Within HSE06, CaPd₄O₈ (No. 166) (at the lattice parameters of BaPd₄O₈) is found to have a mean density of states in a window of roughly ±0.4 eV centred on EF of 0.482 states/eV per atom.
Within r2SCAN+rVV10, C4N5Te3 (P-1) (at 4.5 GPa) is found to have a mean density of states in a window of roughly ±0.4 eV centred on EF of 0.177 states/eV per atom.
Within HSE06+D3(BJ), TaNb₂MoS₈ (No. 187) is found to have a mean density of states in a window of roughly ±0.4 eV centred on EF of 0.425 states/eV per atom.
Fe₂NiB (No. 82) was studied in r2SCAN, where its mean density of states in a window of roughly ±0.4 eV centred on EF equals 0.641 states/eV per atom, its spin polarization around the Fermi energy equals -50.29 % and its maximum site-projected spin moment equals 2.751 μ_B.
UPt₄B (No. 191) was studied in PBEsol, where its mean density of states in a window of roughly ±0.4 eV centred on EF equals 1.438 states/eV per atom, its spin polarization around the Fermi energy equals 74.58 % and its maximum site-projected spin moment equals 2.057 μ_B.
V₄TiSSe₉ (No. 156) was studied in r2SCAN+rVV10, where its mean density of states in a window of roughly ±0.4 eV centred on EF equals 0.531 states/eV per atom, its spin polarization around the Fermi energy equals 70.82 % and its maximum site-projected spin moment equals 1.306 μ_B.
Ca₃LaRh₄Sn₈ (No. 8) was studied in r2SCAN, where its mean density of states in a window of roughly ±0.4 eV centred on EF equals 0.388 states/eV per atom.
Ta2Sn2S7Se (P3m1) was studied in LDA, where its mean density of states in a window of roughly ±0.4 eV centred on EF equals 0.318 states/eV per atom.
Within r2SCAN, Ga₄N₂PAs (No. 156) (P3m1 ordered phase, 30% dissimilar pairs) is found to have a mean density of states in a window of roughly ±0.4 eV centred on EF of 0.061 states/eV per atom and a ΔE relative to the P3m1 ordered structure (40% unlike pairs) of -11.11 meV per atom.
Within LDA+SOC, GaAs₅ (No. 9) (4 GPa) is found to have a mean density of states in a window of roughly ±0.4 eV centred on EF of 0.334 states/eV per atom.
TaWMo₂S₈ (No. 156) was studied in r2SCAN+D3(BJ), where its mean density of states in a window of roughly ±0.4 eV centred on EF equals 0.177 states/eV per atom, its Hill-averaged shear modulus GH equals 38.87 GPa, its Hill-averaged Young's modulus equals 95.94 GPa, its C11 equals 232.0 GPa, its C12 equals 64.64 GPa and its C13 equals 9.14 GPa.
MnAu₅ (No. 38) was studied in PBEsol, where its mean density of states in a window of roughly ±0.4 eV centred on EF equals 0.398 states/eV per atom and its maximum site-projected spin moment equals 4.111 μ_B.
Nb₁₀Ga₇ (No. 162) was studied in LDA, where its mean density of states in a window of roughly ±0.4 eV centred on EF equals 0.531 states/eV per atom.
Within WC, Nb₂MoO₈ (No. 12) is found to have a mean density of states in a window of roughly ±0.4 eV centred on EF of 0.180 states/eV per atom.
Within revTPSS, CsIn3 (I-4m2) is found to have a mean density of states in a window of roughly ±0.4 eV centred on EF of 0.162 states/eV per atom.
Hf₄ZrTi₃O₄ (No. 8) was studied in TM, where its mean density of states in a window of roughly ±0.4 eV centred on EF equals 0.341 states/eV per atom.
Within PBEsol, Cr₅NiTe₈ (No. 10) ((001)-plane biaxial strain: -1%) is found to have a mean density of states in a window of roughly ±0.4 eV centred on EF of 0.509 states/eV per atom, a spin polarization around the Fermi energy of 35.02 %, a maximum site-projected spin moment of 2.988 μ_B, a strain energy of 1.427 meV per atom and a ⟨σ∥⟩ (tension positive) of -0.964 GPa.
Within r2SCAN+D3(BJ), AgC₂Se₂O₆F₆ (No. 2) (at the lattice parameters of AgC₂S₂O₆F₆) is found to have a mean density of states in a window of roughly ±0.4 eV centred on EF of 0.157 states/eV per atom.
Within vdW-DF2, FeCo₄Pt₆Zn (No. 25) is found to have a mean density of states in a window of roughly ±0.4 eV centred on EF of 1.086 states/eV per atom, a spin polarization around the Fermi energy of -44.51 % and a maximum site-projected spin moment of 2.747 μ_B.
Within HSE06, CrRhPtPd (No. 99) ((100)-plane biaxial strain: -1.5%) is found to have a mean density of states in a window of roughly ±0.4 eV centred on EF of 0.539 states/eV per atom and a maximum site-projected spin moment of 3.149 μ_B.
AgGe₂Te₃ (No. 15) was studied in mBEEF, where its mean density of states in a window of roughly ±0.4 eV centred on EF equals 0.444 states/eV per atom.
Within r2SCAN, TaSiC₂ (No. 156) ((0001)-plane biaxial strain: +1.6%) is found to have a mean density of states in a window of roughly ±0.4 eV centred on EF of 0.292 states/eV per atom, a strain energy of 8.106 meV per atom and a ⟨σ∥⟩ (tension positive) of 6.465 GPa.
Within r2SCAN, Fe₂Pt₃Pd₇ (No. 12) ([010], [100] shear strain component = +5.4%) is found to have a mean density of states in a window of roughly ±0.4 eV centred on EF of 0.831 states/eV per atom, a spin polarization around the Fermi energy of -28.92 % and a maximum site-projected spin moment of 3.483 μ_B.
Ti₁₂FeCo₃ (No. 12) ((001)-plane biaxial strain: -2%) was studied in PBEsol, where its mean density of states in a window of roughly ±0.4 eV centred on EF equals 1.176 states/eV per atom, its strain energy equals 9.212 meV per atom and its ⟨σ∥⟩ (tension positive) equals -4.784 GPa.